{"compound": "three-step thermal ALD of Mo on the Mo(110) surface with sequential Mo(CH2CHCH2)4, O2 and H2 exposures", "system": "doses: 10 Pa for 2 s then 100 Pa for 10 s then 100 Pa for 10 s, with 5 s purges", "method": "a mean-field microkinetic model on RPBE//rev-vdW-DF2 (worse than guessing on published processes)", "remark": "this model missed its lab check; the precursor already loosens a ligand as it lands; the model has no sink for the precursor's carbon, so any that stays limits growth; saturation is unsure, as dense layers rebuild the surface", "lowest deposition temperature within the ALD window, scanned from 50 to 400 °C [°C]": 325}
{"compound": "Nb7B6C3", "space_group": "Cmmm", "system": "r2SCAN structure, axes a < c < b", "method": "GGA-PBEsol", "ballistic-limit conductance per cross-sectional area, current crossing the (001) plane [×10¹⁵ S/m²]": 0.361, "ballistic-limit conductance per cross-sectional area, current crossing the (100) plane [×10¹⁵ S/m²]": 0.377, "ballistic-limit conductance per cross-sectional area, current crossing the (010) plane [×10¹⁵ S/m²]": 0.181, "ballistic-limit conductance per cross-sectional area, current crossing the (110) plane [×10¹⁵ S/m²]": 0.376, "ballistic-limit conductance per cross-sectional area, current crossing the (101) plane [×10¹⁵ S/m²]": 0.366, "ballistic-limit conductance per cross-sectional area, current crossing the (011) plane [×10¹⁵ S/m²]": 0.360}
{"compound": "bare Ru(0001)", "system": "reaction Ru(EtCp)2 → C14H17Ru* + H* (by C-H scission; Ru(EtCp)2 = bis(ethylcyclopentadienyl)ruthenium) at a full inhibitor layer of diethyl disulfide (bound by Et2S2 → 2 C2H5S*; 2.5 per nm²), 1.57 nm² cell", "method": "optB88-vdW//r²SCAN+rVV10", "remark": "not checked against measurements; the inhibitors move aside, over an unknown barrier", "energy change of reaction from isolated reactants to adsorbed products [eV]": -0.12}
{"compound": "one manganese atom on an unsupported, defect-free monolayer of 1H-MoTe2", "method": "rev-vdW-DF2 on r²SCAN+rVV10 geometries", "remark": "the same calculation in r2SCAN+rVV10 missed its lab check", "E_ads at the most favorable site, referenced to the isolated atom, positive for binding [eV]": 2.87, "E_TS − E_free atom for penetration through the sheet [eV]": 0.08}
{"compound": "AlN(0001) with 3/4 ML NH2 and 1/4 ML NH3 on the top-layer Al atoms", "system": "reaction NH2* + EtOH → OEt* + NH3 (EtOH = ethanol), surface cell area 1.00 nm²", "method": "HSE06-D3(BJ)//r²SCAN+rVV10", "remark": "not checked against measurements; the polar slab has an unscreened field", "reaction energy including product desorption, relative to the separated reactants [eV]": -0.53}
{"compound": "a 4-atom Ti cluster on monolayer WS2", "system": "unreacted with the surface", "method": "r²SCAN+rVV10", "remark": "this method missed its lab check", "energy of the heaped or upright form less the flat-lying form [eV]": 0.08}
{"compound": "Y–Lu pair (neutral atoms, isolated)", "system": "lowest state found, repulsive part of V(R), classical collision of moving Lu with stationary Y, lab-frame projectile energy", "method": "scalar-relativistic r²SCAN", "remark": "not checked against measurements", "S_n(E = 297 eV) [eV Å²]": 657, "S_n(E = 890 eV) [eV Å²]": 1270, "S_n(E = 2968 eV) [eV Å²]": 2410, "S_n(E = 8904 eV) [eV Å²]": 4020}
{"compound": "low-density amorphous structure of InGaZnO4 at 4.75 grams per cubic centimetre", "system": "In atom (neighbours O at 2.04, 2.06, 2.20 and 2.25 Å; nearest metal In at 3.26 Å; 2.31 Å from the defect) with the most spin in its sphere at an O vacancy (charge +1; the missing O was bonded to 3 In; nearest metals In at 2.1 Å, In at 2.3 Å, In at 2.5 Å, Ga at 3.2 Å and Zn at 3.6 Å)", "method": "HSE06 on r²SCAN geometries", "remark": "not checked against measurements; a learned potential made the glass; it may ionize in a larger cell; this method's Ga and In couplings were 30 to 70% too small in two measured radicals; the isotropic part lacks core polarization; this form is never the stable one in HSE06", "a_iso(¹¹⁵In) [MHz]": 1763, "principal value of A(¹¹⁵In) with the smallest magnitude [MHz]": 1748, "principal value of A(¹¹⁵In) with the second-largest magnitude [MHz]": 1752, "largest-magnitude principal value of the ¹¹⁵In hyperfine tensor [MHz]": 1787}
{"compound": "(2×1)-reconstructed Si(100) surface with each dimer atom capped by a single Cl", "system": "etch step (*Si)2(*SiCl)SiCl + HCl(g) → (*Si)2SiCl2 + *SiHCl (HCl breaking the Si-Si dimer bond; doped with P; P in place of a subsurface Si, two bonds from the site), cell area 1.18 nm²", "method": "HSE06-D3(BJ)//r²SCAN+rVV10", "remark": "not checked against measurements; a state is metallic, and so sensitive to the k-mesh; its electronic state is in doubt", "reactant adsorption energy (negative if bound) [eV]": -0.16}
{"compound": "baddeleyite (zirconia)", "system": "Si dopant on a Zr site, charge -1, spin 1/2, about C1 symmetry, nucleus: Zr with 7 O at 2.04 to 2.28 Å, 3.46 Å from the atom with the most spin", "method": "PBEsol on HSE06 geometries", "remark": "the isotropic part is numerically unsure by about 3 MHz; the isotropic part lacks core polarization", "⁹¹Zr isotropic hyperfine coupling constant [MHz]": -7.50}
{"compound": "nickel monoaluminide (NiAl)", "space_group": "Pm-3m, no. 221", "system": "ledge along [011] on the (100) surface terminated by the Al layer, unreconstructed single-layer step, from vicinal (5 -1 1) with terrace width 10.1 Å, most stable edge termination in PBEsol at midpoint chemical potentials, its lowest-coordinated atom being 7-fold coordinated Al, deficient by 1 Al per period relative to the bulk and terraces, for the 10-fold coordinated Al atom (2.98 Å cutoff)", "method": "GGA-PBEsol", "displacement u_⊥ from the bulk lattice site (normal to the vicinal plane, positive outwards) [angstrom]": 0.05, "average bond length change relative to bulk [%]": 0.1}
{"compound": "aqueous etch step in which water breaks the Ge-H bond of SiGe (modeled as the cluster Ge(SiH3)F2-H)", "system": "3 additional explicit water molecules, pure water, associative mechanism", "method": "DLPNO-CCSD(T)/CBS//B3LYP-D4 plus ωB97M-V/SMD solvation", "remark": "this method missed its lab check; the change with temperature is unreliable; ωB97M-V's barriers for Ge and SiGe are far above those from measured etch rates", "log10 of the reaction rate per bond in 1/s from the Eyring equation for pure water at 80 °C": -8.2, "log10 of the reaction rate per bond in 1/s from the Eyring equation for pure water at 160 °C": -5.8}
{"compound": "α-cristobalite SiO2(101) with a surface Si-H density of 4.9 nm⁻²", "system": "reaction BuSH → SBu* + H* (by S-H scission, opening one of the surface's Si-O bonds; BuSH = butanethiol), at a gas pressure of 10 Pa, in a 1.63 nm² simulation cell", "method": "transition-state theory on ωB97M-V//r²SCAN+rVV10", "remark": "r2SCAN+rVV10 missed its lab check on sticking probabilities; with estimated vibrations", "log10(k/s⁻¹) from the adsorbed state at 250 °C": -6.8}
{"compound": "non-polar Pbcn phase of HfO2 with 3.12% of the cations replaced by Lu and 3.12% by Nb", "system": "unstressed, disorder represented by a single Hf30LuNbO64 quasirandom cell", "method": "LDA", "remark": "not checked against measurements", "calculated E_g (counting any defect levels) [eV]": 3.67}
{"compound": "bimolecular gas-phase exchange WCl6 + Al(CH3)3 → W(CH3)Cl5 + Al(CH3)2Cl", "method": "PW6B95-D3(BJ)//ωB97X-D3(BJ)", "remark": "not checked against measurements", "enthalpy of reaction at 298 K [kJ/mol]": -53.5}
{"compound": "reaction AlH3(N(CH3)3)* → AlH3* + N(CH3)3* on Ir(111) precovered with 11.6 F per nm²", "system": "supercell area of 1.03 nm²", "method": "harmonic transition-state theory on RPBE//rev-vdW-DF2", "remark": "it may split as it lands; only an estimate, as no saddle converged; may be too fast, as any rise to the separated fragments isn't counted", "log10 k_fwd (s⁻¹) at 200 °C": -8.8, "log10 k_fwd (s⁻¹) at 300 °C": -4.8, "log10 k_fwd (s⁻¹) at 400 °C": -2.0}
{"compound": "tetragonal Hf0.5Zr0.5O2:Ge (P42/nmc, Ge at 6.25% of cations)", "system": "polar-phase (001) in-plane lattice, ε_∥ = -3%, this phase in its lowest-energy epitaxial orientation, single quasirandom Hf15Zr15Ge2O64 supercell", "method": "r²SCAN+rVV10", "remark": "the tetragonal cell is distorted, and is tetragonal only on average", "average Bader charge of Ge [e]": 2.52, "average Bader charge of Hf [e]": 2.72, "average Bader charge of Zr [e]": 2.69, "average Bader charge of O [e]": -1.35}
{"compound": "amorphous In-Ga-Zn oxide (In:Ga:Zn = 2:1:3)", "system": "Ga atom (neighbours O at 1.81, 1.84 and 1.86 Å; nearest metal Zn at 2.88 Å; 1.84 Å from the defect) with the most spin in its sphere at an O vacancy (charge +1; the missing O was bonded to 1 Ga and 3 Zn; nearest metals Ga at 1.8 Å, Zn at 1.9 Å, Zn at 2.4 Å, Zn at 2.4 Å and Zn at 3.3 Å)", "method": "r²SCAN", "remark": "a learned potential made the glass; it may ionize in a larger cell; this form is never the stable one in HSE06", "spin-up minus spin-down s-electron count in the atomic PAW sphere [electrons]": 0.047, "l = 1 projected spin population in the atom's PAW augmentation sphere [electrons]": 0.071, "d contribution to the atomic spin moment inside the PAW sphere [electrons]": 0.013}
{"compound": "*N(CH3)2 + *NH3 → *HN(CH3)2 + *NH2 on the mixed Hf/N-terminated HfN(100) surface", "method": "harmonic transition-state theory on r²SCAN+rVV10//rev-vdW-DF2", "remark": "the same calculation in rev-vdW-DF2 missed its lab check on barriers; the program warned about an electronic state; a lower minimum lies just before the saddle", "common logarithm of the rate constant of the forward reaction in s⁻¹ per site, at 200 °C and unit coverages": 10.3, "common logarithm of the rate constant of the forward reaction in s⁻¹ per site, at 300 °C and unit coverages": 10.4, "common logarithm of the rate constant of the forward reaction in s⁻¹ per site, at 400 °C and unit coverages": 10.5}
{"compound": "As-substituted 4H-SiC (P63mc, 2.08% of C atoms replaced, dopant density 1.0×10²¹ cm⁻³)", "system": "dopants: neutral and periodic, site: hexagonal, neighbors: 4 Si, lattice: undoped r2SCAN, site symmetry: 3m, SOC: off", "method": "HSE06 on r²SCAN geometries", "remark": "not checked against measurements; another form is close in energy, and other methods may prefer it", "energy shift on doping of the lowest component of the split conduction band minimum [eV]": -0.402, "unfolding weight of the lowest-energy CBM sublevel [%]": 24, "doping-induced energy shift of the second level from the bottom of the split CB edge manifold [eV]": -0.089, "spectral weight of the second-lowest level formed by splitting of the conduction band edge E_c [%]": 8, "shift ΔE of the third-lowest CBM-derived level upon doping [eV]": -0.011, "spectral weight of the third-lowest level into which the conduction band edge splits [%]": 66}
{"compound": "Zn-O cleavage step in wet etching of In, Ga, Zn or Sn oxide (e.g. IGZO or ITO) with aqueous H3PO4 (cluster model Zn(OH)(H2O)2-OGa(OH)2(H2O))", "system": "3 additional explicit waters, etchant concentration 1 mol/L, via initial coordination of the entering group to the metal", "method": "ωB97M-V/SMD//B3LYP-D4", "remark": "this method missed its lab check; includes the metal's uptake of water; the metal may hold too few waters; forms with a further bridge, which can be much lower, were left out", "ΔG of the reactant complex vs. separated reactants (25 °C) [kJ/mol]": -45.7, "first transition-state free energy referenced to the reactants at infinite separation (zinc–oxygen bond formation, 25 °C) [kJ/mol]": -31.4, "Gibbs free energy of the intermediate (bond intact, new non-water ligand on the metal) relative to the separated reactants at 25 °C [kJ/mol]": -64.1, "Gibbs energy at 25 °C of the second transition state, where the zinc–oxygen bond breaks, referenced to infinitely separated reactants [kJ/mol]": -44.3, "relative Gibbs energy of the post-reaction complex (25 °C, separated reactants as zero) [kJ/mol]": -45.1}
{"compound": "3-layer WSe2 with AbA BcB CaC stacking", "system": "bottom-up stacking notation, uppercase anions, clamped-ion calculation in an external out-of-plane field D/ε0 (up is positive), top-minus-bottom vacuum potential difference with the external ramp removed", "method": "HSE06 on r²SCAN+rVV10 geometries", "remark": "not checked against measurements", "electrostatic potential difference at -2 V/nm (above minus below, excluding the applied field's own drop) [mV]": -3390.0, "electrostatic potential difference at 0 V/nm (above minus below, excluding the applied field's own drop) [mV]": -88.9, "electrostatic potential difference at 2 V/nm (above minus below, excluding the applied field's own drop) [mV]": 3211.9}
{"compound": "thermal ALD of Rh on Rh(111) from RhH(PF3)4, then H2O", "system": "doses: 10 Pa for 2 s then 100 Pa for 10 s, with 5 s purges", "method": "a mean-field microkinetic model on optB88-vdW//rev-vdW-DF2 (worse than guessing on published processes)", "remark": "this model missed its lab check; no growth of Rh, with solid Rh2P favoured; that may be false, as this functional puts deposition too far uphill; the precursor alone deposits more if its residues can form a compound; not yet steady; a gap in growth may be false, as a full layer can jam in the model", "net Rh deposition per ALD cycle at 200 °C [atoms/nm²]": 0.016}
{"compound": "missing O atom near the interface of amorphous Al2O3 with amorphous InGa3Zn2O8", "system": "2.0 Å into the amorphous Al2O3 from interface 1, total charge +1, reaction: H in the O vacancy → the vacancy + H on a nearby anion", "method": "r²SCAN", "remark": "one path at one site in one model; the products have a lower arrangement; only H's modes are counted; not checked against measurements", "ΔE_ZPE‡ (forward, H) [eV]": -0.077, "ZPE correction to the forward barrier (D) [eV]": -0.055, "ΔZPE of the reverse barrier with hydrogen [eV]": -0.158, "zero-point correction to the reverse barrier with deuterium [eV]": -0.112, "zero-point energy contribution to ΔE of reaction, with hydrogen [eV]": 0.081, "ΔZPE of reaction for D [eV]": 0.057}